Calculated properties

| crystal | symmetry | case | method | DOS within ~0.2 eV of E_F [states/eV per atom] | mean Fermi speed [10⁵ m/s] |
|---|---|---|---|---|---|
| orthorhombic PtCoRuNb | Pmmm | biaxially strained by +3% in the (001) plane | DFT (LDA) | 0.941 | 3.137 |